We ran DFT-LDA on a neutral H interstitial in Na2TlAs in P21/m (32-atom cell) and found that its theoretical HOMO-LUMO gap is 0.000 eV. When the AuCuGa₂O₄(112̄0) surface in P6̄m2, #187 (thickness t = 6.0 Å) is calculated with HISS+SOC, the theoretical minimum direct band gap is 1.984 eV. We ran BEEF-vdW on F₆MgSrZn in P312, #149 and found that its average volume per atom is 14.8 Å^3/atom. When V_I⁰ in a sheet of ordered ScSBr₀.₅I₀.₅ (pure-element reservoirs, 36-atom supercell) is calculated with MACE-MPA-0 (machine-learned potential), the energy of formation is 1.90 eV.